First-principles data

rev-vdW-DF2 run on alpha-cristobalite SiO₂ (101) surface carrying 4.9 × 10¹⁴ single silanols/cm², band of the symmetric Si-C stretch of CH3 bonded to Si (mixed with the symmetric Si-O stretch of O bonded to two Si; one mode per cell) at the reacting site before the step O-SiMe3* + Sn(NMe2)4 → O-Sn(NMe2)3* + SiMe3(NMe2) (earlier: SiMe3(NMe2) binds at O-H and loses NMe2 as HNMe2), simulation cell of 1.6 nm² (remark: such values missed their lab check in r2SCAN+rVV10; less sure, as it couples to atoms that were held) finished: harmonic frequency = 579 cm⁻¹
RPBE run on 2H-WSe₂, Mo_W–P_Se complex, 2H polytype, at the measured lattice, charge -1, Cs symmetry, local vibrational mode: the 2nd highest of 4 finished: harmonic vibrational frequency = 334 cm⁻¹
HSE06 at r²SCAN's lattice run on monoclinic ZrO2 [P21/c], C on O's site next to Y on Zr's site, charge +3, at a 3-fold site of O, C1 symmetry, local vibrational mode: the highest of 3, mainly a stretch of O-C (remark: its lab check passed, but had no case like this) finished: harmonic vibrational frequency = 1366 cm⁻¹
RPBE at r²SCAN's lattice run on c-Si, Pt_Si–S_Si complex, charge -2, C1 symmetry, local vibrational mode: the highest of 2, an asymmetric Si-S-Si stretch finished: vibrational wavenumber in the harmonic approximation using a cell with 64 sites and a single k point = 570 cm⁻¹
RPBE at r²SCAN's lattice run on rutile SnO₂, N_O–Sb_Sn complex, charge 0, Cs symmetry, local vibrational mode: the only one (remark: its lab check passed, but had no case like this) finished: harmonic vibrational frequency = 864 cm⁻¹
r2SCAN run on zincblende GaAs [F4̄3m, no. 216], Ga_As–Liᵢ complex, charge 0, Cs but nearly C3v symmetry, local vibrational mode: the 4th highest of 4, mostly of atoms other than the defect's Li (remark: a nearby empty level may soften the modes too much; may lie within the host's longitudinal optical band) finished: harmonic vibrational frequency = 291 cm⁻¹, ω_harm (⁶Li substituted for ⁷Li at the defect Li) = 292 cm⁻¹
PBEsol run on bare hexagonal La2O3(0001), band of the rock of CH3 bonded to Si (mixed with the antisymmetric Si-C stretch of CH3 bonded to Si; the lower in wavenumber of 2 such; 2 modes per cell) at the reacting site after the step SiMe3(NMe2) → SiMe3* + NMe2*, 1.2 nm² cell (remark: such values missed their lab check in r2SCAN+rVV10; the product may have lower forms) finished: intensity-weighted mean harmonic frequency = 729 cm⁻¹
r²SCAN+rVV10 run on bare monoclinic HfO2(-111), band of the Hf-Cl stretch of Cl bonded to Hf (one mode per cell) at the reacting site before the step HfCl3* → HfCl2* + Cl* (earlier: HfCl4 dissociates at its bond to Cl), 1.3 nm² cell (remark: such values missed their lab check in r2SCAN+rVV10) finished: harmonic frequency = 398 cm⁻¹
rev-vdW-DF2 run on β-Si₃N₄(0001) covered with NH₂ (6.0 nm⁻²) and NH (6.0 nm⁻²), band of the N-H stretch of hydrogen-bonded NH2 bonded to Hf and Si (one mode per cell) at the reacting site before the step N-HfCl(NH2)2* + NH3 → N-Hf(NH2)3* + HCl (earlier: HfCl4 binds at N-H and loses Cl as HCl, then NH3 replaces the grafted group's Cl with NH2, releasing HCl (twice)), simulation cell of 1.5 nm² (remark: such values missed their lab check in r2SCAN+rVV10) finished: harmonic frequency = 3049 cm⁻¹
PBEsol run on diamond-cubic Ge [Fd3̄m, no. 227], N_Ge–Sn_Ge complex, at the measured lattice, charge +1, C3v symmetry, local vibrational mode: the highest of 2 finished: vibrational wavenumber in the harmonic approximation using a cell with 64 sites and a single k point = 415 cm⁻¹
r2SCAN run on 2H-WS₂ [P6₃/mmc, no. 194], C_S–C_S complex, 2H polytype, at the measured lattice, charge 0, D3h symmetry, local vibrational mode: the 5th highest of 5, mostly of atoms other than the defect's C and C, in a phonon gap (remark: its lab check passed, but had no case like this) finished: harmonic vibrational frequency = 210 cm⁻¹, harmonic frequency with both ¹²C atoms of the defect replaced by ¹³C = 210 cm⁻¹
PBEsol run on amorphous InGaZnO4 with 6.9 OH per nm², band of the bend of OH bonded to Ga and Si (the higher in wavenumber of 2 such; one mode per cell) at the reacting site after the step O-SiH2(NHtBu)* + H2O → O-SiH2(OH)* + tBuNH2 (earlier: SiH2(NHtBu)2 binds at O-H and loses NHtBu as tBuNH2), 1.2 nm² cell (remark: such values missed their lab check in r2SCAN+rVV10; one small patch, and a learned potential made the glass; the product may have lower forms) finished: harmonic frequency = 857 cm⁻¹